Computed values

| Crystal | Symmetry | Functional | Minimum optical phonon frequency ω$_{min}$ at the Γ point (imaginary modes negative) [cm-1] |
|---|---|---|---|
| Sr$_{2}$Bi$_{2}$Se$_{7}$ | Imma, orthorhombic | SevenNet-0 (machine-learned potential) | -115.1 |